DFT results

| formula | system | theory | remark | result |
|---|---|---|---|---|
| (111) face of silicon in which each topmost atom carries one OH | surface O atom (bonded to H, and to In of the adsorbate; accepting 2 H bonds from O, donating an H bond to O; 1.3 Å above the adsorbate-free surface's top heavy atom) beside reacted InMe3 (split into C2H7InO (with OH from the slab, with no bond to the surface) and CH3 (on Si)), surface coverage 0.87 nm⁻² | PBEsol ΔSCF on r2SCAN+rVV10 geometries | its lab check passed, but had no case like this; an idealized termination; other products may be lower | core-level O 1s binding energy (from the vacuum level of the adsorbate-free surface, calibrated to one measured line) 535.68 eV |
| bare Cu(111) | O atom (bonded to C and Ti, and to Cu of the surface; one of 2 alike) of intact adsorbed Ti(OMe)4, coverage 1.14 per nm² | PBEsol ΔSCF on r2SCAN+rVV10 geometries | its lab check passed, but had no case like this | core-level O 1s binding energy (from the Fermi level, calibrated to one measured line) 531.69 eV |
| hydroxylated (-111) face of monoclinic-phase ZrO2 bearing 4.5 bridging OH groups per square nanometer | surface O atom (bonded to Zr, and to Zr of the adsorbate; accepting an H bond from O; 0.3 Å above the adsorbate-free surface's top heavy atom) beside the adsorbed product of the step O-Zr(C5H5)(NMe2)2* + O3 → O-Zr(C5H5)(NMe2)(NMeCH2-OOOH)* (earlier: ZrCp(NMe2)3 binds at O-H and loses NMe2 as HNMe2), surface coverage 0.75 nm⁻² | HSE06 ΔSCF on r2SCAN+rVV10 geometries | its lab check passed, but had no case like this; the product may have lower forms | core-level O 1s binding energy (from the vacuum level of the adsorbate-free surface, calibrated to one measured line) 534.11 eV; core-level O 1s binding-energy shift (relative to the substrate's own line) -0.52 eV |
| clean monoclinic HfO2(001) slab | surface O atom (bonded to 2 Hf, and to Zr of the adsorbate; 0.2 Å above the adsorbate-free surface's top heavy atom) beside intact adsorbed ZrCl4, surface coverage 0.95 nm⁻² | HSE06 ΔSCF on r2SCAN+rVV10 geometries | its lab check passed, but had no case like this; the surface is metastable, as it has a lower form; partly dissociated, with a bond stretched by over 18%; a bond of the surface opens | core-level O 1s binding energy (from the vacuum level of the adsorbate-free surface, calibrated to one measured line) 536.11 eV; core-level O 1s binding-energy shift (relative to the substrate's own line) 0.07 eV |
| hydroxylated hexagonal La2O3(0001), with 10.0 OH per nm² | O atom (in HO2; bonded to O, and to 3 La of the surface) of the adsorbed product of the step OH* + H2O2 → OOH* + H2O, coverage 0.83 per nm² | HSE06 ΔSCF on r2SCAN+rVV10 geometries | its lab check passed, but had no case like this; one of several forms of this termination; the surface is metastable, as it has a lower form; the product may have lower forms; a little less sure, as it converged slowly | core-level O 1s binding energy (from the vacuum level of the adsorbate-free surface, calibrated to one measured line) 535.23 eV |
| OH-terminated β-Ga2O3(010) with 5.8 terminal and 5.8 bridging hydroxyls per nm² | surface O atom (bonded to H and Ga, and to Ti of the adsorbate; 0.3 Å below the adsorbate-free surface's top heavy atom) beside the adsorbed product of the step O-H* + Ti(NMe2)4 → O-Ti(NMe2)3* + HNMe2, surface coverage 0.73 nm⁻² | PBEsol ΔSCF on r2SCAN+rVV10 geometries | its lab check passed, but had no case like this; the product may have lower forms | core-level O 1s binding energy (from the vacuum level of the adsorbate-free surface, calibrated to one measured line) 537.09 eV; core-level O 1s binding-energy shift (relative to the substrate's own line) 1.32 eV |
| bare Mo(110) | O atom (bonded to C, and to 2 Mo of the surface; one of 2 alike) of intact adsorbed Co(CO)3(NO), coverage 0.89 per nm² | PBEsol ΔSCF on r2SCAN+rVV10 geometries | its lab check passed, but had no case like this | core-level O 1s binding energy (from the Fermi level, calibrated to one measured line) 531.54 eV |
| (0001)-oriented wurtzite-phase ZnO, surface-hydroxylated to 5.6 bridging OH groups/nm² | surface O atom (bonded to Zn, and to Si of the adsorbate; accepting an H bond from O; 0.6 Å above the adsorbate-free surface's top heavy atom) beside reacted SiH3(NiPr2) (split into C6H16NSi (on O) and H (on Zn)), surface coverage 0.92 nm⁻² | PBEsol ΔSCF on r2SCAN+rVV10 geometries | its lab check passed, but had no case like this; the slab has an unscreened polarization field; the slab's own field lowers the top's lines by roughly 0.2 eV against the substrate's; other products may be lower | core-level O 1s binding energy (from the vacuum level of the adsorbate-free surface, calibrated to one measured line) 533.95 eV; core-level O 1s binding-energy shift (relative to the substrate's own line) 0.43 eV |
| α-cristobalite SiO2(101) surface with 4.9 single silanol groups per nm² | O atom (in C5H15N2O3Sn; bonded to C and O) of the adsorbed product of the step O-SnMe(NMe2)2* + O3 → O-Sn(NMe2)2(OOOMe)* (earlier: SnMe(NMe2)3 binds at O-H and loses NMe2 as HNMe2), surface coverage 0.61 nm⁻² | HSE06 ΔSCF on r2SCAN+rVV10 geometries | its lab check passed, but had no case like this; the product may have lower forms | core-level O 1s binding energy (from the vacuum level of the adsorbate-free surface, calibrated to one measured line) 539.78 eV; core-level O 1s binding-energy shift (relative to the substrate's own line) 1.83 eV |
| hydroxylated α-Al2O3(0001) (15.3 bridging OH/nm²) | surface O atom (bonded to 2 Al, and to Al of the adsorbate; level with the adsorbate-free surface's top heavy atom) beside the adsorbed product of the step O-AlMeCl* + O3 → O-AlCl(CH2-OOOH)* (earlier: AlMe2Cl monomer binds at O-H and loses Me as CH4), surface coverage 0.73 nm⁻² | r2SCAN ΔSCF on r2SCAN+rVV10 geometries | its lab check passed, but had no case like this; the product may have lower forms | core-level O 1s binding energy (from the vacuum level of the adsorbate-free surface, calibrated to one measured line) 534.00 eV; core-level O 1s binding-energy shift (relative to the substrate's own line) -0.24 eV; initial-state part of the O 1s shift (relative to the substrate's own line) -0.61 eV; final-state (screening) part of the O 1s shift (relative to the substrate's own line) 0.37 eV |
| amorphous Ta2O5 surface with OH at an areal density of 4.7 nm⁻² | surface O atom (bonded to 2 Ta, and to Ti of the adsorbate; 2.6 Å below the adsorbate-free surface's top heavy atom) beside the adsorbed product of the step O-Ti(OiPr)3* + H2O → O-Ti(OH)(OiPr)2* + iPrOH (earlier: Ti(OiPr)4 binds at O-H and loses OiPr as iPrOH), surface coverage 0.79 nm⁻² | PBEsol ΔSCF on r2SCAN+rVV10 geometries | its lab check passed, but had no case like this; one small patch, and a learned potential made the glass; the surface is metastable, as it has a lower form; the product may have lower forms | core-level O 1s binding energy (from the vacuum level of the adsorbate-free surface, calibrated to one measured line) 535.55 eV; core-level O 1s binding-energy shift (relative to the substrate's own line) 0.21 eV |
| (001)-oriented anatase TiO2 after surface hydroxylation (4.7 × 10¹⁴ terminal OH groups/cm²) | surface O atom (bonded to Ti, and to Al of the adsorbate; accepting an H bond from O; 0.1 Å below the adsorbate-free surface's top heavy atom) beside the adsorbed product of the step O-H* + AlMe3 → O-AlMe2* + CH4, surface coverage 0.78 nm⁻² | PBEsol ΔSCF on r2SCAN+rVV10 geometries | its lab check passed, but had no case like this; the real surface's full reconstruction is left out; the product may have lower forms | core-level O 1s binding energy (from the vacuum level of the adsorbate-free surface, calibrated to one measured line) 535.68 eV; core-level O 1s binding-energy shift (relative to the substrate's own line) -0.01 eV |